Q: What does r²SCAN+rVV10 give for a single Sb adatom at an A step (with a square microfacet) of Rh(111) (remark: not checked against measurements; the slab's magnetism may be an artefact)?
A: The adsorption energy at the step's foot, from the free atom (negative if bound) is -5.806 eV.

Task: estimate the HISS result for a substitutional nitrogen dopant paired with a substitutional boron dopant (N_Ge–B_Ge) in germanium (Ge) (M_tot = 0 μ_B at q = 0, M_tot = 1 μ_B at q = -1) (remark: the pair isn't bound at some charges; such values missed their lab check).
Answer: relaxation energy (charge 0, from the geometry of charge -1) 0.10 eV, Huang Rhys factor (charge 0, from the geometry of charge -1) 4.5, effective phonon energy (charge 0, along the 0/-1 configuration coordinate) 23 meV, relaxation energy (charge -1, from the geometry of charge 0) 0.08 eV, Huang Rhys factor (charge -1, from the geometry of charge 0) 4.0 and effective phonon energy (charge -1, along the 0/-1 configuration coordinate) 21 meV

Task: estimate the ωB97X-D3(BJ) result for the pre-reaction complex for the gas-phase abstraction reaction Pt(CH3)2(CO)2 + Cl → Pt(CH2)(CH3)(CO)2 + HCl (total electron spin 1/2).
Answer: entropy at 298 K and 1 bar relative to the separated reactants -112.8 J/(mol K), Pt-Cl distance (additional bond between the two reactants) 2.46 Å, Pt-Cl Mayer bond order (additional bond between the two reactants) 0.73, total Hirshfeld charge on the first reactant's atoms 0.33 e and net spin population on the first reactant's atoms 0.66

Task: estimate the r2SCAN meta-GGA result for S on O's site next to Ti on Hf's site in monoclinic HfO2 [P21/c] (charge +2, on the O site with 3 Hf at 2.04 to 2.14 Å, atom: S with 1 O at 1.68 Å, 1 Ti at 2.33 Å and 5 Hf at 2.71 to 3.33 Å, part of the defect).
Answer: Bader charge of S (ground state) -0.01 e

Q: What does PBEsol ΔSCF on HSE06 geometries give for a Hf atom (bonded to 6 O at 1.92 to 2.62 Å; 2.4 Å from the defect's centre; 1.3 Å into the orthorhombic Hf0.5Zr0.5O2 from the interface) at an O vacancy (charge -2; 3.0 Å into the orthorhombic Hf0.5Zr0.5O2 from the interface) in a stack of orthorhombic Hf0.5Zr0.5O2(100)/amorphous SiO2 stack (remark: atoms' shifts narrowly missed their lab check; one small model of the interface; the alloy is an ordered stand-in; the frozen core made Hf's shifts 21% too large in test molecules)?
A: The core-level Hf 4f binding-energy shift (relative to the mean line inside the orthorhombic Hf0.5Zr0.5O2 without the defect) is -1.35 eV, the initial-state part of the Hf 4f shift (relative to the mean line inside the orthorhombic Hf0.5Zr0.5O2 without the defect) is -1.11 eV and the final-state (screening) part of the Hf 4f shift (relative to the mean line inside the orthorhombic Hf0.5Zr0.5O2 without the defect) is -0.24 eV.

Task: estimate the HSE06 on r²SCAN geometries result for an O atom (bonded to 2 In and 2 Zn; 3.58 Å from the defect) at an O vacancy holding one H (charge +1; as H on metal; the missing O was bonded to 1 In and 3 Zn; nearest metals Zn at 1.9 Å, Zn at 2.0 Å, In at 2.3 Å, Zn at 2.6 Å and Zn at 3.4 Å) in amorphous In-Zn-O with In:Zn = 1:2 (remark: such values missed their lab check; a learned potential made the glass).
Answer: quadrupole coupling C_Q of ¹⁷O -3.99 MHz

Task: estimate the r²SCAN on rescaled PBEsol geometries result for a free-standing 3.96 nm thick (0001) film of Co [P63/mmc] (20 atomic layers) (remark: not checked against measurements).
Answer: excess energy over the bulk crystal (0 K) 0.072 eV/atom and excess energy per nominal surface area (0 K) 2.18 J/m²

Task: estimate the r²SCAN molecular dynamics result for one impact of a neutral 5 eV H atom on CH3-functionalized amorphous SiO2 (4.1 Si-CH3 per nm²) (θ = 0°, aim point 0.1 Å from the topmost Si atom, impact parameters 1.28 Å to H at 1.7 Å above the top and 1.40 Å to C at 0.8 Å above the top, T = 0 K, depth positive below the host's topmost atom and negative above) (remark: one trajectory, not a mean; a learned potential made the glass).
Answer: kinetic energy of the slab (at 0.3 fs) 0.00 eV, kinetic energy of the slab (at 2.3 fs) 0.00 eV, kinetic energy of the slab (at 4.4 fs) 0.00 eV, kinetic energy of the slab (at 6.4 fs) 0.00 eV, kinetic energy of the slab (at 8.5 fs) 0.01 eV and kinetic energy of the slab (at 10.7 fs) 0.07 eV